We ran PBE on the (110) surface of gamma titanium monoaluminide (slab thickness = 10.0 Å) and found that its work function φ is 4.04 eV.
We ran LDA on the (112̄0) surface of C₂HfTa in R3̄m (slab thickness = 6.3 Å) and found that its work function φ is 4.06 eV.
When the (110) surface of Cu₄Zn in I4/m (slab thickness = 4.1 Å) is calculated with rSCAN, the work function φ is 4.28 eV.
We ran PBEsol on the (112̄0) surface of C₃Hf₄N in R3̄m (slab thickness = 8.1 Å) and found that its work function φ is 3.62 eV.
When a film, in (111) orientation, of Al₃Li (approx. thickness 12 Å, In instead of the outermost Al) is calculated with revPBE, the work function φ is 3.72 eV.
When the (100) surface of D022-Ga₃Ti (slab thickness = 7.5 Å) is calculated with PBE, the work function φ is 4.16 eV.
When the (001) surface of Ni₃Pt₂ in C2/m (slab thickness = 8.4 Å) is calculated with PBE, the work function φ is 4.81 eV.
We ran PBEsol on the (110) surface of niobium monophosphide in I4₁md (slab thickness = 3.5 Å) and found that its work function φ is 4.36 eV.
When the (112̄0) surface of CNNb₂ in R3̄m (slab thickness = 6.3 Å) is calculated with r2SCAN, the work function φ is 3.68 eV.
We ran PBEsol+D3 on the (110) surface of AlIn₄N₅ in C2/m (slab thickness = 12.1 Å) and found that its work function φ is 4.73 eV.
When the (001) surface of TiWO4 in P-421m (11.6 Å film) is calculated with PBEsol, the work function φ is 4.02 eV.
When the (110) surface of gold (slab thickness = 5.7 Å) is calculated with PBE, the work function φ is 4.98 eV. In the lab, it shows a work function of 5.2 eV (fcc, single crystal, (110) face).
When the (110) surface of CNTi₂ in P4/mmm (slab thickness = 12.9 Å) is calculated with r2SCAN, the work function φ is 3.48 eV.
When the (001) surface of Ni₂Pt in Immm (slab thickness = 15.5 Å) is calculated with r2SCAN, the work function φ is 4.36 eV.
We ran PBEsol on the (101̄0) surface of NiAs-type BiNi in P6₃/mmc (slab thickness = 7.1 Å) and found that its work function φ is 4.34 eV.
We ran revPBE on a freestanding sheet of Se₄TiZr and found that its work function φ is 5.19 eV.
We ran PBEsol on the (112̄0) surface of Ga₂Y in P6/mmm (slab thickness = 6.4 Å) and found that its work function φ is 4.05 eV.
When the (100) surface of PdCu5 in C2/m (19.0 Å film) is calculated with PBEsol, the work function φ is 4.91 eV.
We ran LDA on a film, in (0001) orientation, of Pb₃Sn (approx. thickness 11 Å, In instead of the outermost Pb) (remark: doubtful) and found that its work function φ is 4.45 eV.
When the (101̄0) surface of InN₂Sc in R3̄m (slab thickness = 5.6 Å) is calculated with optB86b-vdW, the work function φ is 4.78 eV.
We ran r2SCAN on the (100) surface of Sc4InN5 in C2/m (4.6 Å film) and found that its work function φ is 3.68 eV.
We ran r2SCAN on a sheet of Ni2Ga2S4BrCl3 and found that its work function φ is 5.90 eV.
We ran PBE on the (010) surface of Mo₂NbTi in Imm2 (slab thickness = 6.7 Å) and found that its work function φ is 4.50 eV.
We ran PBE on a (10-10) film of ZrN (about 8 Å thick, with W for the outermost Zr) and found that its work function φ is 4.06 eV.